Computed values

At the r2SCAN meta-GGA level, the neutral Ca self-interstitial (Ca(i)) in CaCuSn [#157] (27-atom cell) shows a largest host-atom relaxation distance of 2.778 Å.

According to r2SCAN meta-GGA, the neutral Zn vacancy (V(Zn)) (site 4 of 4) in Hg2Zn4STe5 [#8] (36-atom cell) has a largest host-atom relaxation distance of 0.193 Å.

At the r2SCAN meta-GGA level, a neutral Bi-on-La antisite (site 1 of 3) in La7Bi3N2 [I4/mmm] (24-atom cell) shows a largest host-atom relaxation distance of 0.528 Å.

At the DFT (PBEsol) level, the neutral Ca self-interstitial (Ca(i)) in Ca6VO8 [#139] (30-atom cell) shows a largest host-atom relaxation distance of 0.311 Å.